{"formula": "amorphous SiO2 surface carrying 4.1 × 10¹⁴ OH/cm²", "case": "band of the Si-I stretch of I bonded to Si (mixed with the skeletal bend at SiH2 bonded to I and O; one mode per cell) at the reacting site after the step O-H* + SiH2I2 → O-SiH2I* + HI, cell covering 1.5 square nanometres", "xc": "GGA-PBEsol", "remark": "not checked against measurements; one small patch, and a learned potential made the glass; the product may have lower forms; less sure, as it couples to atoms that were held", "infrared intensity (per cell, field normal to the surface) [km/mol]": 0.5}
{"formula": "H-passivated Si(111) surface with one H bonded to each top-layer Si", "case": "band of the Si-H stretch of SiH bonded to three Si (one mode per cell) at the reacting site before the step Si-H* + HfCl4 → Si-HfCl3* + HCl, cell covering 1.2 square nanometres", "xc": "r²SCAN+rVV10", "remark": "not checked against measurements; this method's intensities are noisy on Si and Ge, and weak ones by twofold or more", "infrared intensity (per cell, field normal to the surface) [km/mol]": 15}